Compound & Space group & System & Theory & Remark & Result & experiment \\
\hline
indium antimonide-I & - & - & DFT (r2SCAN) & - & lattice parameter along the a axis 6.560 Å & a = 6.48 Å (300 K) \\
Pt$_{5}$Ni$_{3}$ & P4/mmm & Zn-for-Ni substitution ($\mathrm{Zn_{Ni}}$) (site 1 of 2), x_Zn = 16.7% & DFT (LDA) & doubtful & total magnetic moment per cell 3.838 μB & - \\